Calculated properties

H-terminated Si(111) (one H per surface Si) after addition of 2.6 HF per nm², recoil ejection of SiF3 from the surface, 5.535 eV center-of-mass recoil of SiF3 along the outward normal, with its Si atom 0.65 Å below the highest atom and 1 Si-Si bond to the substrate, cell area 1.15 nm², T = 0 K, one trajectory; r²SCAN molecular dynamics; Ek of SiF3 normal to the surface (t = 14.8 fs): 4.79 eV; Ek of SiF3 normal to the surface (t = 31.3 fs): 3.65 eV; Ek of SiF3 normal to the surface (t = 50.8 fs): 2.55 eV; Ek of SiF3 normal to the surface (t = 73.3 fs): 1.63 eV; Ek of SiF3 normal to the surface (t = 103.3 fs): 0.93 eV